First-principles data

hydroxylated α-cristobalite SiO$_{2}$(101) (4.9 OH/nm², single silanols), etch step (*O)SiF3 + ClF3(g) → *OClF2 + SiF4(g) (ClF3 breaking the last Si-O back bond; once the site has reacted with 2 HF), 1.63 nm² cell / HSE06-D3(BJ)//r2SCAN+rVV10 (remark: r2SCAN+rVV10 missed its lab check on barriers; a higher saddle may lie on the way; a lower path may exist; the saddle covers only a later part of the step) / intrinsic activation barrier (referenced to the adsorbed reactants) 0.95 eV / ΔE‡ measured from the separated reactants 0.58 eV / overall energy barrier (largest increase from any state to a subsequent one, including desorption) 0.95 eV
gaseous MgCpCl, name: chloro(cyclopentadienyl)magnesium / ωB97M-V without VV10//ωB97X-D3(BJ) (remark: not checked against measurements) / static isotropic electronic polarizability α$_{iso}$ 12.8 Å³